With r²SCAN+rVV10, we obtain for tetragonal ZnSr2N2 (I4/mmm, No. 139) a heat of formation of -0.77 eV per atom. With r2SCAN, we obtain for the (0001) surface plane of rhombohedral Zr3Li2N4 (R-3m, No. 166) an electron work function of 2.43 eV. Calculations on cubic OsCo2Ta3N (Fd-3m, No. 227) with r2SCAN yield a total magnetic moment per atom of 0.00 μB per atom. With r2SCAN, we obtain for HfTaNbC3 (C2/m) a total magnetic moment per atom of 0.00 μB per atom. With r²SCAN+rVV10, we obtain for the (010) surface plane of monoclinic Nb3Ag2O7F3 (Cc, No. 9) a depth of the conduction band minimum below the vacuum level in semilocal DFT of 5.43 eV and an ionization potential (semilocal DFT) of 7.51 eV. With r²SCAN+rVV10, we obtain for monoclinic SbAs7S6 (Pm, No. 6) a heat of formation of -0.13 eV per atom. Calculations on double perovskite MoZnBa2O6 with HSE06 yield a calculated VBM–CBM gap of 3.63 eV. Calculations on rhombohedral Ti5C4N (R-3m, No. 166) with r2SCAN yield a heat of formation of -1.20 eV per atom. Calculations on a neutral vacant oxygen site in pyrochlore Hf2Gd2O7 with r2SCAN yield a M_tot(with vacancy) − M_tot(pristine) of 0.00 μB. With r2SCAN, we obtain for the (0001) surface plane of hexagonal V3KS6 (P-62m, No. 189) an E_surf of 0.27 J m⁻². Calculations on rhombohedral Cs4NaGeWO3F9 (R3m, No. 160) with r2SCAN yield a volume per atom of 18.0 Å³ per atom. Calculations on monoclinic MoPo2O7 (P21/c, No. 14) with r2SCAN yield a total magnetic moment per atom of 0.00 μB per atom. Calculations on a neutral vacant nitrogen site in trigonal Zn2Mg2Ba2B3As4N3 (P321, No. 150) (N-rich conditions) with r2SCAN yield a formation energy of 7.77 eV. With r2SCAN, we obtain for hydrogen at an interstitial site in tetragonal Al2Ni5Co (I4/mmm, No. 139) an E_bind (single H interstitial) of 0.22 eV, a relaxation volume of one H interstitial of 1.9 Å^3, a total magnetic moment of the cell with one extra H atom relative to the pristine cell of -0.78 μB and a net moment loss −ΔM on addition of one H atom of 0.78 μB. Calculations on hexagonal Al4SbAs3 (P63mc, No. 186) with HSE06 yield a calculated direct gap Eg^dir of 1.74 eV. Calculations on orthorhombic Tm3B5O12 (Pmna, No. 53) with HSE06 (remark: 4f levels left out) yield a calculated VBM–CBM gap of 7.17 eV. Calculations on orthorhombic VNbO5 (Pnma, No. 62) with G0W0@r²SCAN yield a calculated G₀W₀ quasiparticle band gap of 3.53 eV. Calculations on orthorhombic MoCu3AsSe3 (Pma2, No. 28) with SCAN yield a volume per atom of 21.4 Å³ per atom. Calculations on trigonal Be2MnAs2 (P-3m1, No. 164) with HSE06 yield a calculated direct gap Eg^dir of 1.90 eV. Calculations on triclinic Os4La5Sr7O24 (P1, No. 1) with r2SCAN yield a volume per atom of 14.8 Å³ per atom. Calculations on trigonal Ga3Pt2 (P-3m1, No. 164) with r2SCAN yield a bulk elastic modulus of 148 GPa. With r2SCAN, we obtain for monoclinic Ta7B4C6 (C2/m, No. 12) (spin polarization neglected) a volume per atom of 10.3 Å³ per atom. With r2SCAN, we obtain for the (11-20) surface of HgCd3Ta4O14 (R-3m) an E_surf of 1.18 J m⁻². Calculations on monoclinic Hf3Lu8Se18 (Cm, No. 8) with r²SCAN+D4 yield a total magnetic moment per atom of 0.00 μB per atom. With r2SCAN, we obtain for tetragonal NbZnBiO6 (P-421m, No. 113) a volume per atom of 12.2 Å³ per atom. Calculations on orthorhombic Zn2Ir2B (Immm, No. 71) with r2SCAN yield a G of 74 GPa and a Young's modulus E of 196 GPa. With r²SCANh, we obtain for monoclinic ReNb7Ta7IrO40 (Cm, No. 8) a volume per atom of 17.7 Å³ per atom. With r²SCAN+rVV10, we obtain for triclinic TcBi30PbSe40S8 (P1, No. 1) a Young's modulus E of 43 GPa. Calculations on rhombohedral Pd15La4Na (R-3m, No. 166) with r2SCAN yield a volume per atom of 18.1 Å³ per atom. With r²SCAN+rVV10, we obtain for orthorhombic TaBiKCs4O3 (Cmc21, No. 36) a Wulff-averaged surface energy of 0.22 J m⁻², a relative area of the most exposed facet family in the Wulff construction of 40 %, a flatness of the equilibrium crystal shape of 1.03, a particle elongation (Gibbs–Wulff construction) of 1.46 and a ΔEf (5 nm particle) of -1.530 eV per atom. With r2SCAN, we obtain for monoclinic Ga2Fe3 (C2/m, No. 12) an energy relative to the most stable decomposition products of 46 meV atom⁻¹ and a N(EF) of 0.47 per eV per atom. Calculations on KTiW6Si14N28 (P-6) with r²SCAN+rVV10 yield a volume per atom of 12.1 Å³ per atom.